DFT results

crystal & symmetry & system & method & remark & result & expt. \\
\hline
HgBa$_2$CuO$_4$ & No. 123 & +1.5% biaxial strain in the (001) plane & LDA & - & a-axis length 3.859 Å; unit cell dimension c 9.307 Å; mass density 7.220 g/cm^3; mean nearest-neighbour distance 2.124 Å; minimum distance from O to its nearest neighbors 1.930 Å; maximum distance from O to its first-shell neighbors 1.956 Å & unstrained HgBa2CuO4 (P4/mmm): a = 3.85, c = 9.5 Å \\
EuAu$_2$Al$_{10}$ & No. 63 & - & PBE+U & - & a-axis length 9.409 Å; lattice parameter b 10.70 Å; unit cell dimension c 9.383 Å & - \\
Nb$_5$CN$_4$ & No. 166 & at 6 GPa & r²SCAN & - & a-axis length 3.117 Å; unit cell dimension c 38.03 Å; mass density 8.290 g/cm^3; mean nearest-neighbour distance 2.184 Å; minimum distance from C to its nearest neighbors 2.166 Å; maximum distance from C to its first-shell neighbors 2.166 Å & - \\
Nb$_2$W$_5$ & No. 12 & +2% uniaxial strain along [100] & PBEsol & - & a-axis length 9.731 Å; lattice parameter b 4.467 Å; unit cell dimension c 5.249 Å; mass density 16.17 g/cm^3; mean nearest-neighbour distance 2.734 Å; minimum distance from Nb to its nearest neighbors 2.737 Å & - \\
AuCuSb & No. 25 & -1% biaxial strain in the (001) plane & PBEsol & - & a-axis length 4.011 Å; lattice parameter b 4.168 Å; unit cell dimension c 6.535 Å; mass density 11.62 g/cm^3; mean nearest-neighbour distance 2.677 Å; minimum distance from Au to its nearest neighbors 2.626 Å & - \\
Er$_3$Co$_{11}$C$_4$ & No. 191 & - & PBE & - & a-axis length 4.991 Å; unit cell dimension c 9.501 Å & - \\
MnFe$_2$Ni & No. 12 & - & PBEsol & doubtful & a-axis length 8.159 Å; lattice parameter b 2.429 Å; unit cell dimension c 4.245 Å; mass density 9.025 g/cm^3; mean nearest-neighbour distance 2.428 Å; conventional unit cell angle β 99.75 deg & - \\
ordered MgS$_{0.5}$Se$_{0.5}$ & No. 115 & +3.6% biaxial strain in the (001) plane & PBE & - & a-axis length 4.281 Å; unit cell dimension c 5.521 Å; mass density 2.620 g/cm^3; mean nearest-neighbour distance 2.525 Å; minimum distance from Se to its nearest neighbors 2.592 Å; maximum distance from Se to its first-shell neighbors 2.592 Å & - \\
Mg$_3$Al$_2$O$_6$ & No. 160 & at 4 GPa & PBEsol & - & a-axis length 3.123 Å; unit cell dimension c 40.09 Å; mass density 3.278 g/cm^3; mean nearest-neighbour distance 1.905 Å; minimum distance from Mg to its nearest neighbors 1.910 Å; maximum distance from Mg to its first-shell neighbors 1.956 Å & - \\
GaAl & C2/m & +2% biaxial strain in the (001) plane & r²SCAN & - & a-axis length 9.818 Å; lattice parameter b 2.982 Å; unit cell dimension c 4.718 Å; mass density 4.746 g/cm^3; mean nearest-neighbour distance 2.781 Å; minimum distance from Al to its nearest neighbors 2.781 Å & - \\
Pb$_2$SnTiO$_6$ & No. 225 & at 6 GPa & PBEsol & - & a-axis length 7.908 Å; mass density 9.093 g/cm^3; mean nearest-neighbour distance 2.112 Å; minimum distance from Sn to its nearest neighbors 2.025 Å; maximum distance from Sn to its first-shell neighbors 2.025 Å; volumetric change -3.112 % & - \\
PdAuSn$_8$ & No. 21 & -1.5% biaxial strain in the (001) plane & r²SCAN & - & a-axis length 6.402 Å; lattice parameter b 11.51 Å; unit cell dimension c 6.604 Å; mass density 8.550 g/cm^3; mean nearest-neighbour distance 2.805 Å; minimum distance from Pd to its nearest neighbors 2.789 Å & - \\